First-principles data

Task: estimate the DFT (PBEsol) result for CuAl6 (C2/m).
Answer: density of states within about 0.2 eV of the Fermi level 0.357 states/eV per atom

Task: estimate the DFT (LDA) result for HgBeP (P63/mmc) (on the lattice of NaBeP).
Answer: density of states within about 0.2 eV of the Fermi level 0.273 states/eV per atom

Q: What does vdW-DF2 give for V<sub>5</sub>S<sub>4</sub> (#87) (+1% axial strain in the [001] direction)?
A: The density of states within about 0.2 eV of the Fermi level is 0.682 states/eV per atom.

Q: What does DFT (PBEsol) give for WC-type MoP?
A: The density of states within about 0.2 eV of the Fermi level is 0.388 states/eV per atom and the mean Fermi velocity is 6.253 10⁵ m/s.

Task: estimate the DFT (r2SCAN) result for Fe2In (P-3m1) (on the lattice of Fe2Al).
Answer: density of states within about 0.2 eV of the Fermi level 0.334 states/eV per atom, mean Fermi velocity 6.585 10⁵ m/s, spin polarisation near the Fermi level 0.15 %, shear modulus (Hill average) 99.20 GPa, Young's modulus (Hill average) 266.5 GPa and elastic constant C11 469.4 GPa

Q: What does WC give for A15 Nb3Ge (Pm-3n) (remark: doubtful: the average over energy may be far from the value at the Fermi level itself, and can even change the other way)?
A: The density of states within about 0.2 eV of the Fermi level is 1.408 states/eV per atom.

Task: estimate the hybrid DFT (HSE06) result for Zn<sub>6</sub>NSbBi<sub>2</sub> (#225) (remark: doubtful).
Answer: density of states within about 0.2 eV of the Fermi level 0.291 states/eV per atom

Task: estimate the DFT (r2SCAN) result for Zr<sub>2</sub>LaCd<sub>3</sub> (#123).
Answer: density of states within about 0.2 eV of the Fermi level 0.927 states/eV per atom

Task: estimate the DFT (PBEsol) result for SnInNi<sub>3</sub>S<sub>2</sub> (#166).
Answer: density of states within about 0.2 eV of the Fermi level 0.497 states/eV per atom

Task: estimate the DFT (PBEsol) result for Al<sub>3</sub>Ag<sub>7</sub> (#12) (remark: doubtful: the k-mesh, or the interpolation on it, may be too coarse).
Answer: density of states within about 0.2 eV of the Fermi level 0.237 states/eV per atom

Q: What does DFT (PBEsol) give for Bi<sub>2</sub>RuKO<sub>6</sub> (#146) ((0001) plane strained biaxially by -1.2%)?
A: The density of states within about 0.2 eV of the Fermi level is 0.496 states/eV per atom, the spin polarisation near the Fermi level is -37.87 %, the largest spin moment on one atom is 0.816 μB, the energy relative to the unstrained cell is 2.462 meV/atom and the mean in-plane stress, positive in tension is -2.123 GPa.

Task: estimate the hybrid DFT (HSE06) result for Ir<sub>5</sub>Ag<sub>2</sub> (#139) (in the unit cell of Ag<sub>2</sub>Cu<sub>5</sub>).
Answer: density of states within about 0.2 eV of the Fermi level 0.551 states/eV per atom

Task: estimate the M11-L result for L12 Pt3Ag (Pm-3m) (+1.5% uniaxial strain along [111]) (remark: doubtful: the k-mesh, or the interpolation on it, may be too coarse).
Answer: density of states within about 0.2 eV of the Fermi level 0.805 states/eV per atom

Q: What does DFT (r2SCAN) give for LaAl<sub>5</sub>Sr<sub>4</sub> (#123)?
A: The density of states within about 0.2 eV of the Fermi level is 0.523 states/eV per atom.

Task: estimate the DFT (r2SCAN) result for TaHfGe (#129) (at p = 2.5 GPa).
Answer: density of states within about 0.2 eV of the Fermi level 0.325 states/eV per atom

Q: What does hybrid DFT (HSE06) give for Al<sub>4</sub>LaY (#216)?
A: The density of states within about 0.2 eV of the Fermi level is 0.427 states/eV per atom.

Task: estimate the DFT (LDA) result for In<sub>2</sub>Mo<sub>2</sub>C (#194) ((0001) plane strained biaxially by +2%).
Answer: density of states within about 0.2 eV of the Fermi level 0.611 states/eV per atom

Task: estimate the OFR2 result for Cr<sub>2</sub>B<sub>3</sub> (#63) (shear strain of +1.2% between the [100] and [001] directions).
Answer: density of states within about 0.2 eV of the Fermi level 0.625 states/eV per atom

Q: What does OFR2 give for AlCu<sub>2</sub>Sr<sub>2</sub> (#166) ((0001) plane strained biaxially by +2.4%)?
A: The density of states within about 0.2 eV of the Fermi level is 0.687 states/eV per atom.

Q: What does rev-vdW-DF2 give for CrMn<sub>2</sub>Se<sub>4</sub> (#111) (in the unit cell of Cu<sub>2</sub>CrSe<sub>4</sub>) (remark: doubtful)?
A: The density of states within about 0.2 eV of the Fermi level is 0.770 states/eV per atom, the spin polarisation near the Fermi level is 11.89 % and the largest spin moment on one atom is 2.392 μB.

Q: What does DFT (r2SCAN) give for Sn<sub>2</sub>CdMgO<sub>4</sub> (#65)?
A: The density of states within about 0.2 eV of the Fermi level is 0.150 states/eV per atom.

Task: estimate the DFT (r2SCAN) result for Mn<sub>3</sub>Co<sub>4</sub>Fe<sub>3</sub> (#156) (in the unit cell of Fe<sub>3</sub>Co<sub>4</sub>Pd<sub>3</sub>).
Answer: density of states within about 0.2 eV of the Fermi level 0.902 states/eV per atom, spin polarisation near the Fermi level -66.98 % and largest spin moment on one atom 3.708 μB

Q: What does LAK give for Pt2Al3 (P-3m1)?
A: The density of states within about 0.2 eV of the Fermi level is 0.162 states/eV per atom.

Task: estimate the DFT (PBEsol) result for InB<sub>4</sub>NP<sub>4</sub> (#160).
Answer: density of states within about 0.2 eV of the Fermi level 0.135 states/eV per atom

Q: What does DFT (PBEsol) give for Al<sub>2</sub>NiPd<sub>6</sub> (#69)?
A: The density of states within about 0.2 eV of the Fermi level is 0.592 states/eV per atom.

Task: estimate the DFT (r2SCAN) result for Nb<sub>3</sub>B<sub>4</sub> (#71) ((010) plane strained biaxially by +1.6%).
Answer: density of states within about 0.2 eV of the Fermi level 0.279 states/eV per atom, energy relative to the unstrained cell 9.378 meV/atom and mean in-plane stress, positive in tension 8.985 GPa

Q: What does DFT (PBEsol) give for InFe<sub>5</sub> (#65)?
A: The density of states within about 0.2 eV of the Fermi level is 0.874 states/eV per atom, the spin polarisation near the Fermi level is -34.60 % and the largest spin moment on one atom is 2.441 μB.

Task: estimate the vdW-DF-cx result for SnSe<sub>2</sub> (#166) (uniaxially strained by +3% along [11-20], zero transverse strain).
Answer: density of states within about 0.2 eV of the Fermi level 0.125 states/eV per atom, energy relative to the unstrained cell 7.008 meV/atom and uniaxial stress, positive in tension 2.606 GPa

Q: What does DFT (PBEsol) give for Cr3Pt4 (I4/mmm)?
A: The density of states within about 0.2 eV of the Fermi level is 1.037 states/eV per atom.

Q: What does DFT (r2SCAN) give for In<sub>6</sub>NiCo (#123)?
A: The density of states within about 0.2 eV of the Fermi level is 0.538 states/eV per atom, the spin polarisation near the Fermi level is -24.32 % and the largest spin moment on one atom is 1.273 μB.

Task: estimate the optB88-vdW result for RuNb<sub>3</sub> (#223) (+1% axial strain in the [111] direction).
Answer: density of states within about 0.2 eV of the Fermi level 0.760 states/eV per atom

Q: What does SCAN give for FePt6Ni (P4/mmm)?
A: The density of states within about 0.2 eV of the Fermi level is 0.811 states/eV per atom and the largest spin moment on one atom is 3.486 μB.